Simulation summary

Calculations on holes in Bi2 O4 Pd1 (P4/ncc) with r2SCAN + SOC (remark: The undoped crystal's own electrons and holes change the coefficient by 10 μV/K or more up to 10¹⁹ per cm³ at 300 K, up to 10²⁰ at 600 K and up to 10²⁰ at 900 K, and the second set's often at heavier doping and lower temperature too. Those values hang on the gap, and on giving electrons and holes the same relaxation time. r2SCAN usually makes a gap too narrow. HSE06 gives these bands a gap of 1.43 eV) yield a Seebeck coefficient S at room temperature and doping concentration 1e+18 cm⁻³ of 212 μV K⁻¹, a Seebeck coefficient S at room temperature and doping concentration 1e+19 cm⁻³ of 474 μV K⁻¹, a Seebeck coefficient S at room temperature and doping concentration 1e+20 cm⁻³ of 294 μV K⁻¹ and a Seebeck coefficient S at room temperature and doping concentration 1e+21 cm⁻³ of 79 μV K⁻¹.
With r2SCAN+rVV10, we obtain for Zn(NH3)CO3 (Pna21) an rms vibrational amplitude of O in the a direction at 298 K of 0.130 Å, a root-mean-square displacement of oxygen atoms along b at 298 K of 0.154 Å, an rms thermal displacement of O atoms parallel to c at 298 K of 0.184 Å, an rms vibrational amplitude of N in the a direction at 298 K of 0.167 Å, a root-mean-square displacement of nitrogen atoms along b at 298 K of 0.163 Å and an rms thermal displacement of N atoms parallel to c at 298 K of 0.160 Å.